Calculated properties

W$_{2}$MoO$_{9}$ (P-3m1, No. 164), ε$_{biax}$ = +1.5% in the (0001) plane by DFT (PBEsol) -> lattice constant a 5.449 Å, lattice constant c 6.457 Å, density 6.076 g/cm³, mean distance to the nearest neighbour 1.904 Å, shortest distance from Mo to its first shell of neighbours 1.901 Å, longest distance from Mo to its first shell of neighbours 1.901 Å